Simulation summary

With DFT-r2SCAN, we obtain for Al5 Ga3 Rh6 (space group Pm) a mean distance between the Rh site and its first-shell neighbors of 2.689 angstrom.